[PET-OMAD-S (machine-learned potential)] Ta3TiC3Si (Cm), neutral C monovacancy (next to 4 Ta and 1 Ti), 24-atom cell, from the pure elements: E_form = 1.28 eV
[LDA] Cu5ZnO8 (F-43m), neutral O monovacancy (next to 4 Cu), 28-atom cell, from the pure elements (remark: doubtful: it includes the strain energy of another functional's geometry): E_form = 0.97 eV
[PBEsol] RhPt2Zn4 (I4/mmm), neutral N at an interstitial site, 28-atom cell, from the pure elements: E_form = 2.42 eV
[r2SCAN+D3(BJ)-ATM] InGa5As3Sb3 (Pmm2), neutral As monovacancy (site 3 of 3), 24-atom cell, from the pure elements: E_form = 3.36 eV
[HSE06] YZr3Al8 (R3m), neutral Al monovacancy (site 4 of 4), 36-atom cell, from the pure elements (remark: doubtful: it includes the strain energy of another functional's geometry): E_form = 2.27 eV
[GAM] TlGeVCl6 (P312), neutral O at an interstitial site, 27-atom cell, from the pure elements (remark: doubtful: it includes the strain energy of another functional's geometry): E_form = 0.77 eV
[PET-OMat-S (machine-learned potential)] La2Ir3RhGe4 (P-4m2), neutral La monovacancy, 30-atom cell, from the pure elements: E_form = 4.11 eV
[PBEsol] Ni3Bi2Se2 (C2/m), neutral Bi vacancy (site 1 of 2), 28-atom cell, from the pure elements: E_form = 0.97 eV
[HSE06] Zr5Sn3Si (P63/mcm), neutral Sn-on-Si antisite, 36-atom cell, from the pure elements (remark: doubtful: it includes the strain energy of another functional's geometry): E_form = 1.28 eV
[OFR2] Ca2Ni3ZnSi4 (P-4m2), neutral Si monovacancy (site 3 of 3), 30-atom cell, from the pure elements (remark: doubtful: it includes the strain energy of another functional's geometry): E_form = 2.00 eV
[PET-OMat-S (machine-learned potential)] TaNb7P8 (Cmm2), neutral Ta-on-Nb antisite (site 3 of 4), 32-atom cell, from the pure elements: E_form = 0.12 eV
[MACE-MPA-0 (machine-learned potential)] Hf3Zr4N7 (C2/m), neutral C at an interstitial site, 42-atom cell, from the pure elements: E_form = 3.58 eV
[SCAN+rVV10] TaWCr4 (F-43m), neutral Ta vacancy, 24-atom cell, from the pure elements: E_form = 3.83 eV
[PBEsol] Ac2NOCl (P3m1), neutral N monovacancy, 30-atom cell, from the pure elements: E_form = 3.44 eV
[PBEsol] CaPdNiAl5 (Imm2), neutral Ca vacancy, 32-atom cell, from the pure elements: E_form = 3.57 eV
[PBEsol] VCo9Al2 (P4/mmm), neutral Al monovacancy, 48-atom cell, from the pure elements (remark: doubtful): E_form = 3.29 eV
[MACE-MPA-0 (machine-learned potential)] CaPdSeO6 (P312), neutral H at an interstitial site, 27-atom cell, from the pure elements: E_form = -1.19 eV
[revTPSS] TaRhNi4 (F-43m), neutral Ta monovacancy, 24-atom cell, from the pure elements (remark: doubtful: it includes the strain energy of another functional's geometry): E_form = 6.03 eV
[PET-MAD-S 1.6+D3(BJ) (machine-learned potential)] Po2Bi2Se (R-3m), neutral Se antisite on the Bi site, 35-atom cell, from the pure elements: E_form = 1.26 eV
[PBEsol] Y4SbAsSe2 (P2/m), neutral Y vacancy (next to 2 As, 1 Sb and 3 Se), 32-atom cell, from the pure elements: E_form = 2.68 eV
[r²SCAN] Ir3Zn (P-6m2), neutral Zn monovacancy, 36-atom cell, Ir-rich: E_form = 1.35 eV
[PET-OMat-S (machine-learned potential)] Ba2MgGa3Al4 (P-4m2), neutral Ga monovacancy (5-fold site), 30-atom cell, from the pure elements: E_form = 1.67 eV
[r²SCAN] Ti5Ge2Si (Fmmm), neutral Ti monovacancy (14-fold site), 32-atom cell, from the pure elements: E_form = 2.36 eV
[PET-OMat-S (machine-learned potential)] Sr2CaGa2Ge2 (Immm), neutral Ca antisite on the Sr site, 35-atom cell, from the pure elements: E_form = -0.04 eV